Calculated properties

compound & symmetry & functional & bulk modulus B [GPa] & expt. \\
\hline
H₁₂Pd₄Sr₃ & Im3̄m & r²SCAN & 86 & - \\
CdHgP₄ & P2₁/c & r²SCAN+rVV10 & 64 & - \\
AsGa & - & r²SCAN & 72 & bulk modulus 76.9 GPa (extrapolated to 0 K) \\
CIr₂W₃Zn & Fd3̄m & GGA-PBEsol & 328 & - \\
AlLaO₆SrTi & F4̄3m & r²SCAN & 199 & - \\
TlErTe2 & R-3m & r²SCAN+rVV10 & 37 & - \\
Ni₂Rh₃Ta₁₀ & Pnnm & r²SCAN & 234 & - \\
BBeIr₂Sr & Fdd2 & GGA-PBEsol & 145 & - \\
BaCdO₂ & P3₁21 & r²SCAN & 75 & - \\
N₃NbZr₂ & P3̄m1 & GGA-PBEsol & 289 & - \\
NbPt & P4/nmm & r²SCAN & 224 & - \\
majindeite (Mg₂Mo₃O₈) & - & r²SCAN+U+rVV10 & 184 & - \\
AcPS & Pnma & r²SCAN+rVV10 & 71 & - \\
LiReO4 & P-1 & r²SCAN & 29 & - \\
BaHfN₂ & P4/nmm & r²SCAN & 112 & - \\
CsMgSiTe₃ & P3̄1m & r²SCAN+rVV10 & 28 & - \\